Computed values

| Crystal | Symmetry | Case | Method | Remark | Result |
|---|---|---|---|---|---|
| tetragonal Ge₃Mg₄SnSr₂ | P-4m2, #115 | neutral V(Ge) center (5-fold site), 30-atom host supercell | DFT (r2SCAN) | - | near-Fermi-level density of states (DOS, window half-width ≈ 0.4 eV) 0.209 states/eV per atom |
| KHgC2N2I | Cmcm | Rb substituting for K, 1 in 6 | DFT (r2SCAN) | - | calculated maximum bandgap in the neighbourhood of the Fermi energy 3.028 eV; calculated E_gap (HOMO-LUMO) 3.028 eV |
| orthorhombic CuPdSc | Cmcm, #63 | neutral Pd(Cu) center, 36-atom supercell, referenced to the pure elements | DFT (r2SCAN) | - | formation energy -0.8 eV |
| trigonal HfPtS₆Sn | P3m1, #156 | Pb(Sn) center, 1 of 4 replaced | r2SCANh | - | calculated maximum bandgap in the neighbourhood of the Fermi energy 0.850 eV; calculated E_gap (HOMO-LUMO) 0.850 eV |
| monoclinic Hf₂S₃Se | Pm, #6 | two-dimensional (2D) nanosheet, thickness 1 layer | rVV10 | - | energy of cleavage 0.4 J m-2 |
| monoclinic Ca₅MnSe₆ | C2/m, #12 | - | hybrid DFT (HSE06) | - | calculated maximum bandgap in the neighbourhood of the Fermi energy 2.833 eV; calculated E_gap (HOMO-LUMO) 2.833 eV; maximum spin magnetic moment on a single atom 4.701 μB |
| orthorhombic BrFOSn₂ (110) surface | Cmme, #67 | 10.3-Å-thick slab | DFT (r2SCAN) | - | EA 3.0 eV |
| CdGaSbTe | R3m | - | TASK | - | calculated min. direct gap 0.629 eV |
| rhombohedral GaIr₃Y₂ | R-3m, #166 | neutral V(Ga) center, 24-atom host supercell | hybrid DFT (HSE06) | doubtful: the average over energy may be far from the value at the Fermi level itself, and can even change the other way | near-Fermi-level density of states (DOS, window half-width ≈ 0.4 eV) 0.499 states/eV per atom |
| monoclinic Hf₂S₂SnTe₆Ti | P2/m, #10 | - | SOGGA | - | near-Fermi-level density of states (DOS, window half-width ≈ 0.4 eV) 0.382 states/eV per atom |
| AgNiSO4F | P-1 | - | HSEsol | - | calculated maximum bandgap in the neighbourhood of the Fermi energy 4.622 eV; calculated E_gap (HOMO-LUMO) 4.622 eV; maximum spin magnetic moment on a single atom 1.769 μB |
| Sb4Te2Se | C2/m | - | HSE06+D3(BJ) | - | calculated E_gap (HOMO-LUMO) 0.000 eV |
| rhombohedral CaHfN₂ | R-3m, #166 | - | DFT (r2SCAN) | - | K0 185 GPa |
| tetragonal Nb₇V | I4/mmm, #139 | neutral v(V) center, 32-atom host supercell | DFT (r2SCAN) | - | maximum host-atom displacement Δr_max 0.069 angstrom |
| tetragonal Ni₂PdSc₃ (110) surface | P4/mmm, #123 | 4.5-Å-thick slab | WC | doubtful: it includes the strain energy of another functional's geometry | surface formation energy 1.5 J m-2 |
| trigonal Br₆CsLiTe | P312, #149 | - | DFT (PBEsol) | - | calculated density 3.632 g cm⁻³; mean NN distance 2.804 angstrom; lattice parameter along the a axis 6.963 angstrom; unit-cell edge length c 8.134 angstrom; mean Br–neighbor distance (2 nearest neighbors) 2.708 angstrom |
| monoclinic Cl₃I₂In₅ (010) surface | C2/m, #12 | 9.5-Å-thick slab | EV93 | - | EA 2.2 eV |
| monoclinic strontium metavanadate (001) surface | C2/c, #15 | 5.6-Å-thick slab | PBEsol+U | - | calculated bandgap 2.8 eV |
| hexagonal GeMn₃ | - | Pt(Ge) center, 1 of 6 replaced | DFT (PBEsol) | - | near-Fermi-level density of states (DOS, window half-width ≈ 0.4 eV) 1.204 states/eV per atom; spin polarisation near the Fermi level 38.32 %; net spin magnetisation per cell 19.97 μB; maximum spin magnetic moment on a single atom 1.535 μB |
| YCuAl | P31m | - | LDA (VWN) | - | near-Fermi-level density of states (DOS, window half-width ≈ 0.4 eV) 0.597 states/eV per atom |
| trigonal Mg₂PbS₃ | P-3m1, #164 | - | PBEsol+D3(BJ) | - | directionally averaged hole effective mass (harmonic mean) 0.393 m0 |
| SnPS3 | R-3 | sheet, 1 layer | r2SCAN+rVV10 | - | directionally averaged hole effective mass (harmonic mean) 0.475 m0 |
| cubic AlLaMgY (110) surface | F-43m, #216 | 7.9-Å-thick slab | v2-sregTM | - | electron work function 3.6 eV |
| monoclinic S₄Sb₆Se₂Te₃ | Cm, #8 | two-dimensional (2D) nanosheet, thickness 1 layer | GW (G₀W₀@r2SCAN) | - | calculated min. direct gap 1.396 eV |
| tetragonal Ba₂O (100) surface | P4/nmm, #129 | 10.1-Å-thick slab | hybrid DFT (HSE06) | - | calculated bandgap 0.0 eV |
| N2SI2 | P21/c | sheet, 1 layer | r2SCAN+D3(BJ) | - | energy of cleavage 0.2 J m-2 |
| monoclinic Br₂Cl₃Tl₅ (010) surface | C2/m, #12 | 8.8-Å-thick slab | vdW-DF2 | - | valence band maximum below the vacuum level 5.9 eV |
| tetragonal CaGa₂Ni₂ (100) surface | P4/nmm, #129 | 4.1-Å-thick slab | DFT (r2SCAN) | doubtful | near-Fermi-level density of states (DOS, window half-width ≈ 0.2 eV) 0.381 states/eV per atom |
| cubic Cl₂KRb | Fm-3m, #225 | - | DFT (PBEsol) | - | minimum optical phonon frequency ω_min at the Γ point (imaginary modes negative) 96.44 cm^-1; average electronic part of the relative permittivity 2.729; directionally averaged long-wavelength refractive index 1.652; optical anisotropy Δn (ne − no) 0.000 |
| monoclinic Br₆Cd₂Sn | C2/m, #12 | - | HISS+SOC | - | me* 0.58 m0 |
| cubic Pd₇Rh | Fm-3m, #225 | neutral V(Rh) center, 32-atom host supercell | DFT (r2SCAN) | - | average outward displacement of the defect's nearest neighbors -0.016 angstrom; maximum host-atom displacement Δr_max 0.016 angstrom |
| monoclinic C₃SiTa₃Ti | Cm, #8 | - | DFT (r2SCAN) | doubtful: this method may have relaxed the cell to another structure than the given one | near-Fermi-level density of states (DOS, window half-width ≈ 0.4 eV) 0.296 states/eV per atom |